Simulation summary

a shorted capacitor of polar (Pca21) Hf0.5Zr0.5O2 (001) between W(110) electrodes, 8 cation planes thick, ordered alloy, bcc W strained to fit the film, abrupt single-domain model, polarization counted from cubic fluorite, with Nb in place of all the outermost cations and 1/2 O added for each outermost cation at its top interface by LDA on r2SCAN+rVV10 geometries (remark: not checked against measurements; such voltages were far off in lab checks, mostly with the wrong sign) → V_built-in (top-electrode minus bottom-electrode electron barrier, zero electric displacement) -0.07 V
polar Pca2_1 Hf₀.₅Zr₀.₅O₂(001) slab between the (110) faces of two molybdenum electrodes shorted together, thickness: 8 cation planes, alloy: ordered, electrodes: bcc Mo strained to the film, model: abrupt, single-domain, P reference: cubic fluorite, top interface: 1/6 added O per outermost cation by RPBE on r2SCAN+rVV10 geometries (remark: not checked against measurements; such voltages were far off in lab checks, mostly with the wrong sign) → V_built-in (top-electrode minus bottom-electrode electron barrier, zero electric displacement) -0.09 V
Al(111)/wz-Al₀.₆₇Sc₀.₃₃N(0001)/Al(111) heterostructure under short-circuit conditions, 8 cation planes thick, ordered alloy with zigzag chains of the rarer cation, fcc Al strained to fit the film, abrupt single-domain model, with 1/3 F added for each outermost cation at its top interface by r2SCAN+rVV10 (remark: not checked against measurements; an electrode reconstructed; such voltages were far off in lab checks, mostly with the wrong sign) → V_built-in (top-electrode minus bottom-electrode electron barrier, zero electric displacement) 0.32 V
polar Pca2_1 Hf₀.₅Zr₀.₅O₂(111) slab between the (0001) faces of two ruthenium electrodes shorted together, 6 cation planes thick, ordered alloy, hcp Ru strained to fit the film, abrupt single-domain model, polarization counted from cubic fluorite, with Nb in place of all the outermost cations and 1/2 O added for each outermost cation at its top interface by TASK on r2SCAN+rVV10 geometries (remark: not checked against measurements; such voltages were far off in lab checks, mostly with the wrong sign) → V_built-in (top-electrode minus bottom-electrode electron barrier, zero electric displacement) -0.43 V
ferroelectric o-phase (Pca21) Hf₀.₅Zr₀.₅O₂ (001) layer between two grounded Ti-terminated TiN (111) contacts, 8 cation planes thick, ordered alloy, rock-salt TiN strained to fit the film, abrupt single-domain model, polarization counted from cubic fluorite, with 1/6 O removed for each outermost cation at its top interface by PBEsol on r2SCAN+rVV10 geometries (remark: not checked against measurements; a band edge is near the Fermi level in r2SCAN+rVV10, so carriers may spill into the film; such voltages were far off in lab checks, mostly with the wrong sign) → V_built-in (top-electrode minus bottom-electrode electron barrier, zero electric displacement) -0.10 V